Simulation summary

crystal; space group; system; theory; remark; result; measured
HfZrO4 (hafnium zirconate); P2_1; substitutional N on the O site, ordered alloy, 2a site coordinated by 2 Zr, 1 Hf and 1 O at an average distance of 2.21 Å; r²SCAN with HSE06 band edges; "the host's gap may be too narrow; this method missed its lab check"; "(4+/3+) charge transition level above the VBM 0.89 eV; (4+/3+) charge transition level below the CBM 4.81 eV; (0/-) charge transition level above the VBM 2.19 eV; (0/-) charge transition level below the CBM 3.52 eV"; -
BN (boron nitride); F-43m; H at an interstitial site adjacent to H at an interstitial site, most stable geometry for each charge state; DD-r²SCAN; "the pair may not be bound; not checked against measurements"; "(2+/0) charge transition level above the VBM 2.37 eV; pressure coefficient of the (+2/0) transition level relative to the valence band maximum -2 meV/GPa; pressure coefficient of EC − ε(+2/0) 6 meV/GPa"; -
baddeleyite-type hafnium(IV) oxide; -; substitutional P on the O site, 4e Wyckoff site with mixed coordination by hafnium (3) and oxygen (1), ⟨d⟩ = 2.19 Å over all neighbours; DD-RSH-CAM; "an unsure finite-size correction; this method missed its lab check"; "(5+/3+) charge transition level above the VBM 3.23 eV; (5+/3+) charge transition level below the CBM 3.56 eV"; -
4H-carborundum; P6_3mc; substitutional Ti on the Si site, at a cubic (k) Si lattice site, total spin moment 0 μB in the 0 charge state and 1 μB in the -1 charge state; HSE06; -; "(0/-) charge transition level above the VBM 3.00 eV; (0/-) charge transition level below the CBM 0.14 eV"; SiC (4H, P63mc): defect level below the conduction band = 0.17 eV (for Ti, acceptor, electron trap, one of two levels), defect level below the conduction band = 0.17 eV (for Ti, acceptor, deeper of two Ti levels)
interstitial O in amorphous InGaZnO4 of low density (5.53 g/cm³); -; mean over sites; r2SCAN; "a learned potential made the glass; not checked against measurements, and a related check on crystals missed"; (0/2-) charge transition level above the VBM 0.43 eV; -
diamond cubic elemental silicon; -; Pt substitutional, most stable geometry for each charge state; DD-r²SCAN; the spin is unsure; "(0/-) charge transition level above the VBM 0.86 eV; pressure coefficient of the (0/-1) transition level relative to the valence band maximum 1 meV/GPa; pressure coefficient of EC − ε(0/-1) -18 meV/GPa"; Si (Fd-3m): defect level above the valence band = 0.42 eV (for Pt, acceptor, lower of two levels)
low quartz (silicon(IV) oxide); -; substitutional Hf on the Si site adjacent to a missing O atom, net spin moment: 0 μB for charge 0, 1 μB for charge -1; DD-r²SCAN; the same atoms are lower as another defect; "(0/-) charge transition level above the VBM 8.79 eV; (0/-) charge transition level below the CBM 1.79 eV"; -
Se-site Pb in free-standing 2H-WSe2 single layer; -; -; dielectric-dependent range-separated hybrid r²SCAN; such values missed their lab check; "(-/2-) charge transition level above the VBM 2.62 eV; (-/2-) charge transition level below the CBM -0.04 eV; Fermi-level position of the -1/-2 charge-state transition, with the vacuum level as zero -3.15 eV"; -
β-trisilicon tetranitride; P6_3/m; substitutional Sb on the Si site, μ_tot(q = 0) = 1 μB, μ_tot(q = -1) = 0 μB, q = 0 in a metastable atomic configuration; HSE06; "it has rearranged away from the named sites; one charge is never the lowest (negative U)"; "(0/-) charge transition level above the VBM 1.72 eV; (0/-) charge transition level below the CBM 4.05 eV"; -
wurtzite gallium mononitride; -; N-on-Ga antisite, most stable geometry for each charge state; DD-r²SCAN; not checked against measurements; "(2+/+) charge transition level above the VBM 1.12 eV; pressure coefficient of the (+2/+1) transition level relative to the valence band maximum -48 meV/GPa; pressure coefficient of EC − ε(+2/+1) 85 meV/GPa"; -
corundum (aluminum(III) oxide); -; missing Al atom, most stable geometry for each charge state; HSEsol; not checked against measurements; "(2-/3-) charge transition level above the VBM 1.84 eV; pressure coefficient of the (-2/-3) transition level relative to the valence band maximum 8 meV/GPa; pressure coefficient of EC − ε(-2/-3) 42 meV/GPa"; -
Cl on Bi's site in free-standing monolayer BiOCl; -; -; dielectric-dependent range-separated hybrid r²SCAN; "one charge is never the lowest in HSE06 (negative U); such values missed their lab check"; "(2+/+) charge transition level above the VBM 1.50 eV; (2+/+) charge transition level below the CBM 3.43 eV; Fermi-level position of the +2/+1 charge-state transition, with the vacuum level as zero -7.31 eV; (+/0) charge transition level above the VBM 0.97 eV; (+/0) charge transition level below the CBM 3.97 eV; Fermi-level position of the +1/0 charge-state transition, with the vacuum level as zero -7.84 eV"; -
monoclinic ZrO2; P21/c; interstitial Zr, in its lowest form at each charge; HSE06; "a doubtful state; not checked against measurements"; "(4+/3+) charge transition level above the VBM 2.94 eV; pressure coefficient of the (+4/+3) transition level relative to the valence band maximum -15 meV/GPa; pressure coefficient of EC − ε(+4/+3) 11 meV/GPa"; -
substrate-free 1L 2H-WS2 with one P adatom; -; -; r²SCAN+rVV10; "the same atoms are lower as another defect; such values missed their lab check"; "(+/0) charge transition level above the VBM 0.25 eV; (+/0) charge transition level below the CBM 1.73 eV; Fermi-level position of the +1/0 charge-state transition, with the vacuum level as zero -5.71 eV; (0/-) charge transition level above the VBM 1.76 eV; (0/-) charge transition level below the CBM 0.21 eV; Fermi-level position of the 0/-1 charge-state transition, with the vacuum level as zero -4.19 eV"; -
Mo-site Pt in free-standing 2H-MoS2 single layer; -; -; HSE06; such values missed their lab check; "(0/-) charge transition level above the VBM 1.62 eV; (0/-) charge transition level below the CBM 0.60 eV; Fermi-level position of the 0/-1 charge-state transition, with the vacuum level as zero -4.75 eV; (-/2-) charge transition level above the VBM 2.57 eV; (-/2-) charge transition level below the CBM -0.35 eV; Fermi-level position of the -1/-2 charge-state transition, with the vacuum level as zero -3.81 eV"; -
cubic boron monoarsenide; -; missing As atom adjacent to a missing B atom, most stable geometry for each charge state; r2SCAN; "one charge would lose its carrier to a band; not checked against measurements"; "(+/0) charge transition level above the VBM -0.11 eV; pressure coefficient of the (+1/0) transition level relative to the valence band maximum -31 meV/GPa; pressure coefficient of EC − ε(+1/0) 24 meV/GPa"; -
Cl_Zr in free-standing monolayer β-ZrNCl; -; -; rev-vdW-DF2; "the same atoms are lower as another defect; such values missed their lab check"; "(-/2-) charge transition level above the VBM 2.20 eV; (-/2-) charge transition level below the CBM -0.29 eV; Fermi-level position of the -1/-2 charge-state transition, with the vacuum level as zero -4.68 eV"; -